DFT results

## gas-phase ion-pair formation e⁻ + SnH2(tBu) → SnH(tBu)⁺ + H⁻ + e⁻
B2GP-PLYP-D3(BJ)//ωB97X-D3(BJ) results
remark: not checked against measurements
thermochemical onset at 0 K: 8.81 eV

## amorphous In-Ga-Zn-O (In:Ga:Zn = 3:1:2), metal with a share of the trapped electrons at an O vacancy holding one H (charge -1; with two electrons trapped on metals)
LAK ΔSCF on r2SCAN geometries results
remark: not checked against measurements; a learned potential made the glass; without the cell's charged background, about 0.2 eV higher per unit of positive charge; most sites may ionize in a larger cell; some sites include a lasting rearrangement of the glass; most sites are probably less stable than at charge +1
In 3d XPS binding-energy shift from the element's average in the defect-free film (mean over 16 In-occupied sites): -0.38 eV
lowest In 3d chemical shift from the mean indium binding energy in the defect-free film (16 sites where the atom is indium): -1.27 eV
In 3d core-level binding energy shift relative to the In average in the defect-free film (maximum over 16 sites where the atom is In): 0.19 eV
mean shift in In 3d core-electron binding energy (ΔCEBE) across the 6 sites whose first coordination shell is 3 O, measured from the In average in the defect-free film: -0.48 eV
mean shift in In 3d core-electron binding energy (ΔCEBE) across the 4 sites whose first coordination shell is 4 O, measured from the In average in the defect-free film: -0.22 eV
mean shift in In 3d core-electron binding energy (ΔCEBE) across the 4 sites whose first coordination shell is 5 O, measured from the In average in the defect-free film: -0.39 eV

## NH3 on Ir(111)
optB88-vdW//rev-vdW-DF2 results
remark: the same calculation in rev-vdW-DF2 missed its lab check on binding energies
ΔG of adsorption at 200 °C and a pressure of 10 Pa, harmonic adsorbate model: -0.11 eV
ΔG of adsorption at 300 °C and a pressure of 10 Pa, harmonic adsorbate model: 0.11 eV
ΔG of adsorption at 400 °C and a pressure of 10 Pa, harmonic adsorbate model: 0.33 eV

## orthorhombic BaAl2Si2 [Pnma, #62], at the r2SCAN equilibrium geometry, lattice constants ordered b < a < c
HSE06 + Boltzmann transport with a constant relaxation time results
remark: the same calculation in r2SCAN missed its lab check on Hall coefficients for a constant mean free path; its Fermi surface is small, so slight doping could change this greatly; the mean Hall coefficient's sign depends on the scattering that is assumed; so anisotropic that a polycrystal's value can lie far from the mean
ordinary Hall effect (OHE) coefficient in a weak a-axis magnetic field at 295 K (negative for electrons): 14.9 ×10⁻¹⁰ m³/C
ordinary low-field Hall coefficient RH for B ∥ b at 295 K (negative for electrons): -78.6 ×10⁻¹⁰ m³/C
ordinary weak-field Hall coefficient at 295 K with the field along the c axis (negative for electron-like carriers): -290 ×10⁻¹⁰ m³/C
ordinary Hall coefficient R0 in the weak-field limit at 295 K, averaged over directions (negative for electron-like carriers): -118 ×10⁻¹⁰ m³/C

## amorphous GaZnO_x (Ga/Zn = 1/2), Ga atom (bonded to 4 O; 3.95 Å from the defect) at interstitial H (charge +1; as a hydroxyl; nearest metals Ga at 2.4 Å, Zn at 2.5 Å, Zn at 2.5 Å, Zn at 2.6 Å and Zn at 2.8 Å)
r2SCAN results
remark: such values missed their lab check; a learned potential made the glass; includes a lasting rearrangement of the glass
C_Q (e²qQ/h) of ⁷¹Ga: 25.2 MHz
electric field gradient asymmetry parameter: 0.78

## wurtzite AlN containing 8.33 at.% indium relative to total cations, (0001) film, in-plane biaxial strain +1%, a single quasi-random Al44In4N48 configuration
PBEsol results
remark: the same calculation in r2SCAN+rVV10 missed its lab check
ε∞ (E ⊥ c): 4.79
ε∞ parallel to c: 5.00

## amorphous SiO2 with 4.1 OH per nm², reaction O-H* + Ru(EtCp)(dmpd) → O-Ru(EtCp)* + Hdmpd (Ru(EtCp)(dmpd) = (2,4-dimethylpentadienyl)(ethylcyclopentadienyl)ruthenium) at a full inhibitor layer of bis(dimethylamino)dimethylsilane (bound by SiMe2(NMe2)2 + H* → SiC4H12N* + C2H7N; 2.1 per nm²), less one molecule per cell,, 1.45 nm² cell, gas at 10 Pa
transition-state theory on HSE06-D3(BJ)//r2SCAN+rVV10 results
remark: not checked against measurements; one patch of a glass that a learned potential made; the reference layer relaxed to a lower form; the slab has a lower form; with estimated vibrations
Arrhenius activation energy for product desorption into the gas phase at 250 °C: 0.79 eV
base-10 logarithm of the product desorption rate constant in s⁻¹ at 250 °C: 12.0

## diamond cubic Si, RTA, 300 K
r2SCAN + Boltzmann transport (3- and 4-phonon and isotope scattering) results
phonon mean-free-path threshold below which 10% of heat conduction occurs: 50 nm
phonon mean-free-path threshold below which 50% of heat conduction occurs: 420 nm
phonon mean-free-path threshold below which 90% of heat conduction occurs: 14000 nm

## β-Si3N4, point defect Fe_i, isotropic average, +1 charge state, 3 unpaired spins, electron-phonon scattering not included
HSE06 (partly with r2SCAN force constants) + T-matrix and Boltzmann transport results
remark: the same calculation in r2SCAN missed its lab check on dopants that give free carriers; the defect's scattering is probably a little low; leaves out scattering by the defect's spin or reorientation; this method makes the pure crystal's conductivity far too high; a defect's relative effect may be much too large
defect concentration at which κ_latt(300 K) is 10% below its defect-free value: 1.2e+19 per cm³
defect concentration at which κ_latt(300 K) is 50% below its defect-free value: 3.6e+20 per cm³

## amorphous In-Ga-Zn-O (In:Ga:Zn = 5:1:3), O atom (bonded to 3 In and 1 Zn; 3.68 Å from the defect) at an O vacancy holding two H (charge +2; as one H on metal and a hydroxyl; the missing O was bonded to 3 In and 1 Ga; nearest metals Ga at 1.8 Å, In at 2.3 Å, In at 2.3 Å, In at 2.3 Å and In at 3.5 Å)
r2SCAN results
remark: such values missed their lab check; a learned potential made the glass
oxygen-17 quadrupolar coupling C_Q: 3.46 MHz
electric field gradient asymmetry parameter: 0.58

## amorphous In-Ga-Zn-O (In:Ga:Zn = 1:2:1), O atom (bonded to 1 In, 1 Ga and 1 Zn; 2.98 Å from the defect) at an O vacancy holding one H (charge -1; as H on metal; the missing O was bonded to 1 In, 2 Ga and 1 Zn; nearest metals Ga at 1.6 Å, In at 1.8 Å, Ga at 2.1 Å, Zn at 2.6 Å and Zn at 3.6 Å)
LAK on r2SCAN geometries results
remark: such values missed their lab check; a learned potential made the glass; metals trap two of the electrons, and in HSE06 such forms are almost never as stable as charge +1
oxygen-17 quadrupolar coupling C_Q: 4.48 MHz

## AuCu3-type MgPd3, r2SCAN-relaxed structure
PBEsol + Boltzmann transport with a constant mean free path results
remark: the same calculation in r2SCAN missed its lab check
ordinary Hall coefficient for ωcτ ≪ 1 at 295 K (RH < 0 for electrons): -0.167 ×10⁻¹⁰ m³/C

## gas-phase reaction Sn(tBu)(NMe2)3 + HF → SnF(NMe2)3 + isobutane
CCSD(T)//PBE0-D3(BJ) results
remark: not checked against measurements
ΔH(298 K) of reaction: -82.6 kJ mol⁻¹

## amorphous In-Ga-Zn-O (In:Ga:Zn = 4:1:1), In atom (bonded to 5 O; 2.42 Å from the defect) at an O vacancy (charge +2; the missing O was bonded to 3 In and 1 Ga; nearest metals In at 2.2 Å, Ga at 2.2 Å, In at 2.4 Å, In at 2.7 Å and Zn at 3.0 Å)
LAK on r2SCAN geometries results
remark: such values missed their lab check, which had only other elements; a learned potential made the glass; includes a lasting rearrangement of the glass
¹¹⁵In NQCC (C_Q): 307 MHz

## amorphous In-Ga-Zn-O (In:Ga:Zn = 2:1:2), Ga atom (bonded to 5 O at 1.84 to 2.12 Å), pristine, quenched model 1
HSE06 on r2SCAN geometries results
remark: such values missed their lab check; a learned potential made the glass
C_Q (e²qQ/h) of ⁷¹Ga: 18.9 MHz

## a-InGaZnO4 at a low density of 5.24 g/cm³, Ga atom (bonded to 4 O; 2.70 Å from the defect) at an O vacancy holding one H (charge +1; as H on metal; the missing O was bonded to 2 Ga and 1 Zn; nearest metals Ga at 1.8 Å, Zn at 2.0 Å, Ga at 2.7 Å, Zn at 3.1 Å and Zn at 3.6 Å)
r2SCAN results
remark: such values missed their lab check; a learned potential made the glass
C_Q (e²qQ/h) of ⁷¹Ga: 31.1 MHz
electric field gradient asymmetry parameter: 0.82

## Cl_O point defect in a-Al2O3 sandwiched by Mo(110) contacts, interface #1, 1.8 Å from the electrode's outermost atomic layer, first shell of 1 Al and 3 Mo, 8.9×10¹³/cm²
r2SCAN results
remark: one site in one model; includes another atom's leaving its site
ΔN_Bader of the electrode due to the defect (positive for electrons gained): 0.30
shortest bond length of the Cl atom, to Mo: 2.39 angstrom
Bader partial charge of Cl: -0.68 e

## Y3Ni6Ga2 [Im-3m], r2SCAN structure
PBEsol + Boltzmann transport with a constant mean free path results
remark: not checked against measurements
transverse orbital magnetoresistance Δρ/ρ at Bλ = 100 T nm (averaged over three axes): 4.8 %
transverse orbital magnetoresistance Δρ/ρ at Bλ = 1000 T nm (averaged over three axes): 97 %
relative resistivity change from orbital motion in a longitudinal magnetic field, averaged over three axes at Bℓ = 100 T nm: 2.6 %
relative resistivity change from orbital motion in a longitudinal magnetic field, averaged over three axes at Bℓ = 1000 T nm: 29 %

## w-AlN, H_i-Va_N complex, charge -1, spin 1/2, about C1 symmetry, nucleus: Al with 4 N at 1.87 to 1.89 Å, 3.08 Å from the atom with the most spin
HSE06 results
remark: the isotropic part lacks core polarization
a_iso(²⁷Al): 20.0 MHz
²⁷Al anisotropic hyperfine constant b (A∥ = a + 2b): 1.73 MHz

## wurtzite AlN with In on 4.17% of the cation sites and Y on 4.17% of the cation sites, stress-free, one quasi-random Al44In2Y2N48 cell
HSE06 results
remark: not checked against measurements
a-axis lattice constant: 3.153 angstrom
c: 5.024 angstrom

## near-interfacial H_i defect in an a-ZrO2/a-Al2O3 stack, on the a-Al2O3 side, 2.7 Å from interface 1, bonds: 1 O at charge +1, 1 Al at charge -1
HSE06 results
remark: one site in one model; this method missed its lab check
a_iso (1H, atom with the most spin, q = 0): 1211.4 MHz

## adsorbate-free Mo(110), C atom (bonded to H and 2 N) of intact adsorbed 1,2,4-triazole, coverage 0.89 × 10¹⁴ cm⁻²
RPBE ΔSCF on r2SCAN+rVV10 geometries results
remark: its lab check passed, but had no case like this
binding energy Eb of the carbon 1s level with respect to the Fermi energy after calibration to one experimental line: 285.72 eV

## cubic C [Fd-3m, #227], N replacing C at the coherent twin interface with (111) twin plane, net charge +1 e
r2SCAN results
Bader charge of N at the site nearest the fault plane: -0.88 e
nearest-neighbour distance of N at the site closest to the fault plane: 1.558 angstrom
net atomic charge of N from Bader analysis, far from the fault: -0.89 e
distance between N and its closest neighboring atom, far from the fault: 1.558 angstrom

## isolated neutral Si–Hf atom pair, for the lowest-energy unrestricted determinant found
scalar-relativistic r2SCAN results
remark: spin-contaminated, so the true ground state's may differ
twice the total spin projection (2S_z) at 1.4 Å: 0.00
twice the total spin projection (2S_z) at 1.5 Å: 0.00
twice the total spin projection (2S_z) at 1.8 Å: 0.00
twice the total spin projection (2S_z) at 2 Å: 0.00

## noncentrosymmetric orthorhombic Pca2₁ polymorph of Hf0.5Zr0.5O2, (001)-oriented film at -3% epitaxial strain, biaxial, one Hf16Zr16O64 special quasirandom structure, uniform switching through the Pbcm phase, oxygen ions passing through the cation planes
r2SCAN+rVV10 results
VTS per cation: 32.10 Å3
calculated Eg (at the transition state): 4.35 eV

## gaseous InBr
PBE0-D3(BJ) results
In-Br internuclear separation (center-ligand): 2.560 angstrom
intrinsic atomic orbital charge on the central In: 0.40 e
central-atom In charge from Bader charge analysis: 0.64 e

## S in place of one Mo atom 1.1 Å below the Si-terminated tetragonal MoSi2(112) surface, S relaxes off the site
BEEF-vdW on rescaled rev-vdW-DF2 geometries results
remark: the same calculation in rev-vdW-DF2 missed its lab check on pure metals; metastable, as the impurity lies lower away from the site
ΔE for host + H2S(g) → host with S replacing one Mo + H2(g) + Mo(s): 2.23 eV
E_segr from a like site at 5.0 Å depth to this site (negative if exothermic): -2.72 eV

## monoclinic (P21/c) Hf0.5Zr0.5O2 with Ga on 12.5% of the cation sites and compensating vacancies on 3.12% of the O sites, stress-free, one quasi-random Hf14Zr14Ga4O62 cell
HSE06 on r2SCAN+rVV10 geometries results
remark: not checked against measurements
energy relative to the polar o-phase (Pca2_1): -60.0 meV per formula unit

## isolated neutral Be–Os atom pair, lowest electronic state found, relative to the separated-atom limit
scalar-relativistic CCSD(T) results
remark: not checked against measurements
V(r = 0.15 Å): 8882.6 eV
V(r = 0.2 Å): 4890.3 eV
V(r = 0.25 Å): 2976.9 eV
V(r = 0.3 Å): 1947.6 eV
V(r = 0.35 Å): 1327.4 eV
V(r = 0.4 Å): 926.8 eV

## gaseous Hf(NMe2)3(OEt), name: tris(dimethylamido)(ethoxo)hafnium
r2SCAN-D4//ωB97X-D3(BJ) results
remark: not checked against measurements
vertical IP: 6.98 eV
adiabatic IP: 6.62 eV

## B2 RuAl [Pm-3m], Ir on Al's site
PBEsol results
remark: not checked against measurements
formation energy change ΔE_form for a -1.5% hydrostatic change in cell volume: 53 meV
formation energy change ΔE_form for a +1.5% hydrostatic change in cell volume: -46 meV
E_f(ε) − E_f(0) for biaxial strain ε = -2% in the (001) plane: 60 meV
E_f(ε) − E_f(0) for biaxial strain ε = +2% in the (001) plane: -72 meV
formation energy change ΔE_form (uniaxial stress ∥ [100], -1% strain): 11 meV
formation energy change ΔE_form (uniaxial stress ∥ [100], +1% strain): -13 meV

## gas-phase dissociative electron attachment e⁻ + Te(tBu) → Te⁻ + tBu
r2SCAN-D4//ωB97X-D3(BJ) results
remark: not checked against measurements
thermochemical onset at 0 K: -0.13 eV